Calculated properties

[DFT-r2SCAN] triclinic PtNi3Fe (P-1) (remark: metallic, and in good metals electrons carry most of the heat): bulk over shear modulus = 2.55, longitudinal sound speed = 5.23 km/s, transverse sound speed = 2.65 km/s, mean sound speed = 2.97 km/s, Debye temperature = 388 K, minimum lattice thermal conductivity = 1.1 W/(m K)
[r²SCAN+U+rVV10] RbLiCoCl4 (P21/m): nearest neighbours (Co–Cl) = 2.25 Å, nearest neighbours (Li–Cl) = 2.33 Å, nearest neighbours (Rb–Cl) = 3.20 Å
[DFT-r2SCAN] rhombohedral Au3AgMg4 (R-3m): colour CIELAB (L*) = 94, colour CIELAB (a*) = 0.00, colour CIELAB (b*) = 0.00, colour CIELAB (C*) = 0.00
[r²SCAN+rVV10] tetragonal Tl5Te2Cl (I4/mcm): band centre from the valence band top (filled shells, Te 5p) = -2.25 eV, electrons per atom (filled shells, Cl 3p) = 5.5, band centre from the valence band top (filled shells, Cl 3p) = -3.34 eV
[r²SCAN with spin–orbit coupling] monoclinic LaNaSiS4 (P21): valence spin splitting = 11 meV, conduction spin splitting = 1 meV
[r²SCAN+rVV10] orthorhombic ZrLa3As4 (Cmmm): reflectance (450 nm) = 36 %, reflectance (550 nm) = 38 %, reflectance (633 nm) = 38 %, reflectance (650 nm) = 37 %
[DFT-r2SCAN] hexagonal PtRh2Mg3Y3 (P-62m): states at Fermi level with spin-orbit coupling = 0.62 per eV per atom, cohesive energy with spin-orbit coupling = 4.44 eV/atom
[DFT-r2SCAN] CaAlH5 (P21/c): hole mass (along [10−1]) = 0.65 m_e, hole mass (at 21° from the normal to the bc plane) = 0.72 m_e, hole mass (along b) = 1.8 m_e
[DFT-r2SCAN] tetragonal AlIn2AuBa (I4mm): reflectance (450 nm) = 53 %, reflectance (550 nm) = 54 %, reflectance (633 nm) = 60 %, reflectance (650 nm) = 60 %
[DFT-r2SCAN] monoclinic CrMnLi2Se4 (P2/m): volume = 18.8 Å³/atom
[r²SCAN+U shifted to the HSE06 gap] Cs4FeO4 (P21/c): theoretical onset above band gap = 0.01 eV, onset of direct absorption at 10 per μm = 2.40 eV, direct absorption at 589 nm = 0.00 per μm, efficiency of an ideal solar cell 0.5 μm thick by direct absorption = 8.5 %
[DFT-r2SCAN] orthorhombic Sn2Ni5Y (Immm), Sn-119 Mossbauer data: isomer shift against CaSnO3 or SnO2 (Sn) = 1.68 mm/s, quadrupole splitting (Sn) = 0.98 mm/s, field gradient Vzz (Sn) = -11.2 ×10²¹ V/m², field gradient's asymmetry (Sn) = 0.59